DFT results

| crystal | symmetry | case | theory | result |
|---|---|---|---|---|
| Ag3As | No. 25 | -1% biaxial strain parallel to (001) | DFT (PBEsol) | average volume per atom 17.0 A^3/atom |
| Re2S3Te | P3m1 | on the lattice of W2S3Te | PBE+D3(BJ) | net magnetic moment μ 0.09 μB per atom |